formula & case & method & remark & ΔE$_{mix}$ vs. isostructural 2D TiSSe and 2D SnSSe [meV/atom] \\
\hline
Ti2SnS3Se3 & sheet & r2SCAN & doubtful: the cell and its end members may not have kept one structure & 60.02 \\